Simulation summary

crystal; space group; system; theory; result
(0 0 1)-oriented cubic CdF6Zr surface; Fm-3m; 12.7 Å film; HSEsol; calculated band gap 7.49 eV
orthorhombic Cu3Pd5; Cmmm; neutral vacancy on the palladium sublattice (V_Pd) (site 3 of 3), 32-atom cell; MVS; density of states within about 0.4 eV of the Fermi energy 0.867 states/eV per atom